Computed values

r2SCAN run on LiCaRh4B4 (F222) finished: mass per unit volume = 5.99 g/cc, crystal binding energy relative to isolated atoms = 5.56 eV per atom, N(EF) = 0.18 per eV per atom
r2SCAN run on inverse trirutile V₂WO₆ finished: mass per unit volume = 6.69 g/cc, signed distance to the hull of all other phases (positive above) = -20 meV per atom, crystal binding energy relative to isolated atoms = 6.36 eV per atom; vs experimental value: density = 6.64 g/cm³ (trirutile, powder, X-ray density)
r2SCAN run on rock-salt NaCl (Fm3̄m, #225) finished: mass per unit volume = 2.20 g/cc, signed distance to the hull of all other phases (positive above) = -504 meV per atom, crystal binding energy relative to isolated atoms = 3.28 eV per atom; vs experimental value: density = 2.165 g/cm³ (printed as relative density), cohesive energy = 153 kcal/mol
r²SCAN+U run on Ni₅O₄(AsO₄)₂ (C2, #5) finished: mass per unit volume = 5.22 g/cc
PBE run on Mg₂Hf₂Zr₃O₁₂ (P1, #1) finished: mass per unit volume = 6.48 g/cc, signed distance to the hull of all other phases (positive above) = 27 meV per atom, crystal binding energy relative to isolated atoms = 7.04 eV per atom
r2SCAN run on Li₅IO₆ (C2/m, #12) finished: mass per unit volume = 4.01 g/cc, signed distance to the hull of all other phases (positive above) = -263 meV per atom, crystal binding energy relative to isolated atoms = 3.87 eV per atom
r²SCAN+rVV10 run on K₃TeF (Pm3̄m, #221) finished: mass per unit volume = 3.09 g/cc, signed distance to the hull of all other phases (positive above) = -57 meV per atom, crystal binding energy relative to isolated atoms = 3.20 eV per atom
r2SCAN run on Ba₂InTaO₆ (R3̄m, #166) finished: mass per unit volume = 7.69 g/cc, signed distance to the hull of all other phases (positive above) = 39 meV per atom, crystal binding energy relative to isolated atoms = 6.09 eV per atom
r²SCAN+rVV10 run on CsMgSb (P6₃/mmc, #194) finished: mass per unit volume = 3.83 g/cc, signed distance to the hull of all other phases (positive above) = 135 meV per atom, crystal binding energy relative to isolated atoms = 2.42 eV per atom
r²SCAN+D4 run on IrPTe (P2₁3, #198) finished: mass per unit volume = 10.56 g/cc, signed distance to the hull of all other phases (positive above) = -5 meV per atom
r²SCAN+U run on ThV₂O₇ (R3̄m, #166) finished: mass per unit volume = 3.22 g/cc, signed distance to the hull of all other phases (positive above) = 21 meV per atom; vs experimental value: ThV2O7 (β, Pnnm): density = 5.15 g/cm³
PBE run on CsNbCl₃ (P6₃/mmc, #194) finished: mass per unit volume = 3.46 g/cc, crystal binding energy relative to isolated atoms = 3.70 eV per atom
r2SCAN run on TiV2Mo3B4 (Amm2) finished: mass per unit volume = 7.41 g/cc, signed distance to the hull of all other phases (positive above) = 2 meV per atom, crystal binding energy relative to isolated atoms = 6.28 eV per atom, N(EF) = 0.29 per eV per atom
r2SCAN run on Fe₂InCrS₆ (P1̄, #2) finished: mass per unit volume = 3.91 g/cc, signed distance to the hull of all other phases (positive above) = 69 meV per atom, crystal binding energy relative to isolated atoms = 3.95 eV per atom
r2SCAN run on TmAlSi (Cmcm, #63) finished: mass per unit volume = 6.60 g/cc, signed distance to the hull of all other phases (positive above) = -10 meV per atom, N(EF) = 0.27 per eV per atom
r²SCAN+rVV10 run on Rb2BaCrI6 (P21/c) finished: mass per unit volume = 4.33 g/cc, signed distance to the hull of all other phases (positive above) = 61 meV per atom, crystal binding energy relative to isolated atoms = 3.07 eV per atom